With r2SCAN + T-matrix and Boltzmann transport, we obtain for an interstitial Fe atom (Fe_i) in monoclinic Ga2O3 (charge state +3, 5 unpaired electrons, free-carrier scattering neglected, defect concentration 1 × 10²⁰ cm⁻³) (remark: this method missed its lab check on dopants that give free carriers; the defect's scattering is probably a little low; leaves out scattering by the defect's spin or reorientation) an average rate of phonon scattering by defects at 1.5 THz of 21 ns⁻¹, an average rate of phonon scattering by defects at 2 THz of 160 ns⁻¹, an average rate of phonon scattering by defects at 3 THz of 230 ns⁻¹, an average rate of phonon scattering by defects at 4 THz of 170 ns⁻¹ and an average rate of phonon scattering by defects at 6 THz of 180 ns⁻¹.